Computed values

AgCoCl3 (space group No. 36); r2SCAN+rVV10 (remark: not the ground state); total magnetic moment per atom 0.60 μB/atom
Rh2O3(II)-type Fe2O3; PBEsol; total magnetic moment per atom 0.40 μB/atom [observed: Fe2O3 (phase not stated): saturation moment per atom 0.48 μB (saturation moment at 0 K, printed per Fe atom, ferromagnetic form)]